ScCu3AlO6 (No. 160) was studied in DFT-r2SCAN (remark: doubtful: it includes the strain energy of another functional's geometry), where its enthalpy of formation equals -1.9 eV per atom.
CdZnSeTe (No. 9) was studied in DFT (LDA) (remark: doubtful: it includes the strain energy of another functional's geometry), where its enthalpy of formation equals -0.5 eV per atom.
Within optB86b-vdW, VPt3S3Se5 (No. 156) (remark: doubtful: it includes the strain energy of another functional's geometry) is found to have an enthalpy of formation of -0.5 eV per atom.
Within PET-OMat-S (machine-learned potential), HfIrCuIn (F-43m) is found to have an enthalpy of formation of -0.4 eV per atom.
Ti6C5S (No. 12) was studied in DFT-r2SCAN, where its enthalpy of formation equals -1.1 eV per atom.
Hg5PbS3Se3 (No. 156) was studied in PET-OMat-S (machine-learned potential), where its enthalpy of formation equals -0.2 eV per atom.
Within DFT-PBEsol, RbHg2ScTe4 (I222) is found to have an enthalpy of formation of -0.6 eV per atom.
Within PET-MAD-S 1.6 (machine-learned potential), Hg4Sn2S3Te3 (No. 156) is found to have an enthalpy of formation of -0.1 eV per atom.
MgZnLa2Sn2 (Immm) was studied in DFT-r2SCAN, where its enthalpy of formation equals -0.6 eV per atom.
ZnPo (Fm-3m) was studied in PBEsol+SOC, where its enthalpy of formation equals 0.0 eV per atom.
Within DFT-r2SCAN, HgInGa4Se8 (No. 111) is found to have an enthalpy of formation of -0.6 eV per atom.
Within SevenNet-l3i5 (machine-learned potential), LuSc3C3 (Cc) is found to have an enthalpy of formation of -0.5 eV per atom.